Calculated properties

| Crystal | System | Theory | Remark | Result |
|---|---|---|---|---|
| amorphous In-Ga-Zn oxide (In:Ga:Zn = 4:1:1) | In atom (bonded to 5 O; to 6 O without the defect; 2.39 Å from the defect) at an O vacancy (charge 0; the missing O was bonded to 3 In and 1 Zn; nearest metals In at 1.9 Å, In at 2.0 Å, In at 2.4 Å, Zn at 2.7 Å and Ga at 3.6 Å) | HSE06 on r2SCAN geometries | such values missed their lab check, which had only other elements; a learned potential made the glass; it may ionize in a larger cell | ¹¹⁵In nuclear quadrupole coupling constant (C_Q) -380 MHz |
| amorphous oxide with a metal composition of In:Ga:Zn = 5:1:3 | In atom (bonded to 5 O at 2.02 to 2.21 Å), quenched sample no. 2, free of defects | r2SCAN with semicore states | such values missed their lab check, which had only other elements; a learned potential made the glass; the sign means little, as η is near 1 | ¹¹⁵In nuclear quadrupole coupling constant (C_Q) 207 MHz |
| amorphous oxide with a metal composition of In:Ga:Zn = 3:1:2 | In atom (bonded to 5 O; 2.84 Å from the defect) at an O vacancy holding one H (charge -1; as H on metal; the missing O was bonded to 2 In and 2 Zn; nearest metals In at 1.3 Å, In at 1.7 Å, In at 2.8 Å, Zn at 3.8 Å and Ga at 3.8 Å) | DFT-r2SCAN | such values missed their lab check, which had only other elements; a learned potential made the glass; metals trap two of the electrons, and in HSE06 such forms are almost never as stable as charge +1 | ¹¹⁵In nuclear quadrupole coupling constant (C_Q) 436 MHz; quadrupolar asymmetry parameter ηQ 0.32 |
| amorphous oxide with a metal composition of In:Ga:Zn = 4:2:3 | In atom (with a share of the trapped electrons; neighbours O at 2.10, 2.25 and 2.25 Å; nearest metal Zn at 2.67 Å; 2.65 Å from the defect) at interstitial H (charge -1; as a hydroxyl; nearest metals Zn at 2.5 Å, In at 2.5 Å, In at 2.5 Å, In at 2.7 Å and Zn at 2.9 Å) | LAK on r2SCAN geometries | such values missed their lab check, which had only other elements; a learned potential made the glass; it may ionize in a larger cell; metals trap two of the electrons, and in HSE06 such forms are almost never as stable as charge +1 | ¹¹⁵In nuclear quadrupole coupling constant (C_Q) -380 MHz; quadrupolar asymmetry parameter ηQ 0.69 |
| amorphous In-Ga-Zn oxide (In:Ga:Zn = 2:2:1) | In atom (bonded to 5 O; 3.98 Å from the defect) at interstitial H (charge -1; as H on metal; nearest metals Ga at 1.6 Å, In at 2.7 Å, Zn at 2.8 Å, In at 3.1 Å and Ga at 3.5 Å) | LAK on r2SCAN geometries | such values missed their lab check, which had only other elements; a learned potential made the glass; usually not the lowest form at this charge; includes a lasting rearrangement of the glass; the sign means little, as η is near 1 | ¹¹⁵In nuclear quadrupole coupling constant (C_Q) -151 MHz |
| amorphous oxide with a metal composition of In:Ga:Zn = 10:1:1 | In atom (neighbours O at 2.15, 2.16, 2.18, 2.22 and 2.61 Å; H at 1.90 Å; nearest metal In at 3.06 Å; 1.9 Å from the defect) at an O vacancy holding one H (charge +1; as H on metal; the missing O was bonded to 3 In; nearest metals In at 2.1 Å, In at 2.3 Å, In at 2.4 Å, In at 2.9 Å and Zn at 3.2 Å) | DFT-r2SCAN | such values missed their lab check, which had only other elements; a learned potential made the glass | ¹¹⁵In nuclear quadrupole coupling constant (C_Q) 225 MHz; quadrupolar asymmetry parameter ηQ 0.72 |
| amorphous InGaZnO₄ with a low mass density of 5.24 g cm⁻³ | In atom (bonded to 6 O; 3.40 Å from the defect) at interstitial H (charge +1; as a hydroxyl; nearest metals Ga at 2.5 Å, Zn at 2.7 Å, In at 2.9 Å, Ga at 3.0 Å and In at 3.0 Å) | HSE06 on r2SCAN geometries | such values missed their lab check, which had only other elements; a learned potential made the glass | ¹¹⁵In nuclear quadrupole coupling constant (C_Q) 332 MHz |
| indium gallium oxide (amorphous, 3 In per 1 Ga) | In atom (bonded to 4 O and 2 H; to 5 O without the defect; 1.91 Å from the defect) at an O vacancy holding two H (charge 0; as two H on metals; the missing O was bonded to 3 In; nearest metals In at 1.9 Å, In at 2.1 Å, In at 2.1 Å, In at 3.7 Å and In at 3.7 Å) | HSE06 on r2SCAN geometries | such values missed their lab check, which had only other elements; a learned potential made the glass | ¹¹⁵In nuclear quadrupole coupling constant (C_Q) -289 MHz |
| amorphous oxide with a metal composition of In:Ga:Zn = 2:1:2 | In atom (bonded to 6 O; 3.56 Å from the defect) at an O vacancy (charge 0; the missing O was bonded to 1 In, 1 Ga and 2 Zn; nearest metals Zn at 1.6 Å, Ga at 1.8 Å, Zn at 1.8 Å, In at 2.9 Å and Zn at 3.4 Å) | DFT-r2SCAN | such values missed their lab check, which had only other elements; a learned potential made the glass | ¹¹⁵In nuclear quadrupole coupling constant (C_Q) 164 MHz; quadrupolar asymmetry parameter ηQ 0.58 |
| indium gallium oxide (amorphous, 2 In per 1 Ga) | In atom (bonded to 5 O; 3.69 Å from the defect) at an O vacancy (charge +2; the missing O was bonded to 2 In and 1 Ga; nearest metals Ga at 1.8 Å, In at 2.5 Å, In at 2.6 Å, In at 2.9 Å and In at 3.4 Å) | LAK on r2SCAN geometries | such values missed their lab check, which had only other elements; a learned potential made the glass; includes a lasting rearrangement of the glass | ¹¹⁵In nuclear quadrupole coupling constant (C_Q) -275 MHz |
| indium zinc oxide (amorphous, 1 In per 5 Zn) | In atom (bonded to 5 O at 2.10 to 2.23 Å), quenched sample no. 2, free of defects | LAK on r2SCAN geometries | such values missed their lab check, which had only other elements; a learned potential made the glass | ¹¹⁵In nuclear quadrupole coupling constant (C_Q) 166 MHz |
| amorphous oxide with a metal composition of In:Ga:Zn = 5:1:6 | In atom (bonded to 5 O at 2.03 to 2.20 Å), quenched sample no. 3, free of defects | r2SCAN with semicore states | such values missed their lab check, which had only other elements; a learned potential made the glass; the sign means little, as η is near 1 | ¹¹⁵In nuclear quadrupole coupling constant (C_Q) 208 MHz |